Formula & Case & Theory & Remark & E$_{TS}$(covered) − E$_{TS}$(clean), both relative to the gas phase [eV] \\
\hline
reaction Rh(acac)(cod)* → Rh(cyclo[CCH2CH2CHCHCH2CH2CH])(acac)* + H* on Rh(211) precovered with 5.6 Al per nm² & 1.78 nm² cell, acac: acetylacetonate, cod: 1,5-cyclooctadiene & RPBE//rev-vdW-DF2 & the clean surface was searched harder than the layer & 0.00 \\
conversion of surface-bound Mo(N(CH$_3$)$_2$)4 into Mo(CH$_3$NCH$_2$)(N(CH$_3$)$_2$)3* and an adsorbed H atom on a (110) molybdenum surface with a coadsorbed CO layer of 9.1 per nm² & 1.75 nm² surface supercell & RPBE//rev-vdW-DF2 & it binds differently on the clean surface & 0.70 \\
reaction Ru(PhEt)(chd)* → Ru(chd)* + PhEt* on Ru(10-15) precovered with 1.2 PhEt per nm² & 1.69 nm² cell, PhEt: ethylbenzene, chd: 1,3-cyclohexadiene & RPBE//rev-vdW-DF2 & the saddle has no imaginary mode on a rigid slab; the clean surface's value is doubtful & 0.91 \\
(CH$_3$)$_3$CNH$_2$* → CH$_3$C(CH$_2$)(CH$_3$)NH$_2$* + H* on Cp-precovered Ir(111) (1.9 Cp/nm²) & 1.61 nm² surface supercell & RPBE//rev-vdW-DF2 & the layer has a lower arrangement that the search missed; the clean surface's cell may differ in width & 0.76 \\
reaction Co(tmeda)Cl2* → Co(CH3N(CH2)CH2CH2N(CH3)CH3)Cl2* + H* on Co/Si-terminated CoSi(100) precovered with 14.1 Si per nm² & 1.56 nm² cell, tmeda: tetramethylethylenediamine & rev-vdW-DF2 & this method missed its lab check on clean surfaces' barriers; the surface itself rearranges; the clean surface was searched harder than the layer; it binds differently on the clean surface & 1.92 \\
the reaction SiI3OCH3* → SiI2OCH3* + I* on Si-terminated NbSi2(10-12) precovered with 11.7 O per nm² & 1.53 nm² cell & RPBE//rev-vdW-DF2 & the layer has a lower arrangement that the search missed; the surface itself rearranges; the layer rearranges into a higher form than its reference, and a lower one may exist; may include a further rebuilding of the surface; it binds differently on the clean surface & 0.68 \\
SiH$_3$CH$_3$(a) → CH$_3$(a) + SiH$_3$(a) on Si-terminated NiSi$_2$(111) with 5.2 adsorbed CH$_2$CHCH$_2$ per nm² & 1.15 nm² surface supercell & optB88-vdW//rev-vdW-DF2 & the same calculation in rev-vdW-DF2 missed its lab check on clean surfaces' barriers; the layer has a lower arrangement that the search missed; the barrier may be too high, as the path starts above the reactants' lowest state; the layer rearranges into a higher form than its reference, and a lower one may exist; the search may have missed a lower arrangement of the layer; it binds differently on the clean surface & 1.78 \\
reaction Co(EtCp)2* → Co(EtCp)* + (EtCp)* on Si-terminated CoSi2(111) precovered with 4.7 I per nm² & 1.49 nm² surface supercell & rev-vdW-DF2 & this method missed its lab check on clean surfaces' barriers; DFT didn't follow the whole path; the clean surface's value is doubtful & 0.60 \\
Ni(CH$_2$CHCH)* → Ni* + CH$_2$CHCH* step on a NiAl(110) surface terminated by both Al and Ni and precovered with 6.4 Al(CH$_3$) per nm² & 0.94 nm² surface supercell & rev-vdW-DF2 & this method missed its lab check on clean surfaces' barriers; the layer rearranges into a higher form than its reference, and a lower one may exist; it binds differently on the clean surface & -0.05 \\
reaction H2* → 2 H* on Al/Rh-terminated RhAl(110) precovered with 15.8 Al per nm² & 1.01 nm² surface supercell & r2SCAN+rVV10//rev-vdW-DF2 & the same calculation in rev-vdW-DF2 missed its lab check on clean surfaces' barriers; the surface itself rearranges; it binds differently on the clean surface & 1.62 \\
reaction Al(N(CH3)2)3* → Al(N(CH3)2)2* + N(CH3)2* on Al-terminated θ-CuAl2(001) precovered with 2.2 hfac per nm² & 1.83 nm² cell, hfac: hexafluoroacetylacetonate & optB88-vdW//rev-vdW-DF2 & the same calculation in rev-vdW-DF2 missed its lab check on clean surfaces' barriers; the layer has a lower arrangement that the search missed; the surface itself rearranges; the layer rearranges into a higher form than its reference, and a lower one may exist; the search may have missed a lower arrangement of the layer; it binds differently on the clean surface & 1.91 \\